Calculations on AgLaP2S6 (monolayer, CuInP2S6-type) (down-polarized, optimized from a polar initial structure) with r²SCAN+rVV10 (remark: not checked against measurements; another form is lower than the polar one) yield a shortest lanthanum–sulfur distance for 6-coordinate lanthanum of 2.91 Å, a maximum La–S bond length for La with coordination number 6 of 2.96 Å, a shortest silver–sulfur distance for 6-coordinate silver of 2.58 Å and a maximum Ag–S bond length for Ag with coordination number 6 of 3.20 Å.